trigonal VZrI6 in P-31m (at 2 GPa) was studied in mBJ (remark: not the ground state), where its computed E_gap equals 0.00 eV.
tetragonal ordered Na1.5Li0.5Se in P-4m2 was studied in HSE, where its computed E_gap equals 3.21 eV.